First-principles data

formula	method	remark	result
AlAs (110) grown on AlInP2 (100) [zincblende (110)], coincidence cell 3	r2SCAN+rVV10	-	work of separation (WoS) 1.16 J m-2; minimum distance across the interface 2.34 Å; interfacial dipole -0.13 eV
ScPd3 deposited on Si (111)	r2SCAN with HSE06 band edges	this method failed its lab check	Φ_Bn 0.52 eV; Φ_Bp 0.60 eV
BaAg2 (011) grown on MnAs (10-10)	r2SCAN+rVV10	-	work of interfacial separation 1.41 J m-2; minimum interfacial distance 2.59 Å; contact potential difference -2.53 eV
Zn0.9Ga0.1O1.05 on a 4H-SiC substrate	DFT (r2SCAN)	a learned potential made the glass	dielectric film density 5.375 g/cm^3; ε_∞ of the gate dielectric 4.199
2L-TaTcTe4	r2SCAN+rVV10	-	normal traction–separation stiffness 39.8 GPa/nm; shear-mode force constant per unit area 19.8 GPa/nm; van der Waals gap (nucleus to nucleus) 2.832 Å
F-43m CdSe(110) on F-43m ZrCoBi(110)	r2SCAN+rVV10 with HSE06 band edges	-	valence band step from ZrCoBi to CdSe -1.19 eV; conduction band step from ZrCoBi to CdSe -1.10 eV
RuSb deposited on InAlAs2 (001)	r2SCAN with HSE06 band edges	this method failed its lab check	Φ_Bn 0.62 eV; Φ_Bp 0.74 eV
polar orthorhombic hafnia-structured ZrO2 (100) with an Ir (111) overlayer	r2SCAN+rVV10 with HSE06 band edges	-	Φ_Bn 2.28 eV